Simulation summary

## Cu on Ga's site near the interface of amorphous Al2O3 on amorphous InGa3Zn2O8, 0.4 Å into the amorphous InGa3Zn2O8 from interface 1, at a site bonded to 4 O
HISS results
remark: one site in one model; a metastable level in HSE06; the glass itself may hold the carrier; includes a wider rearrangement of the stack; involves a charge at which the stack's own anions bond to each other; not converged with the cell's size; an unsure charge correction; a broken-symmetry spin state; its depth differs with its charge
thermodynamic transition level ε(+4/+3) relative to the valence band maximum of amorphous InGa3Zn2O8: 3.65 eV

## Zn on Hf's site near the interface of amorphous HfO2 on amorphous InGa3Zn2O8, 5.6 Å into the amorphous HfO2 from interface 2, at a site bonded to 7 O
TASK results
remark: one site in one model; a metastable level in HSE06; the glass itself may hold the carrier; includes a wider rearrangement of the stack; involves a charge at which the stack's own anions bond to each other; not converged with the cell's size; the same calculation in HSE06 missed its lab check
thermodynamic transition level ε(0/-1) relative to the valence band maximum of amorphous InGa3Zn2O8: 0.38 eV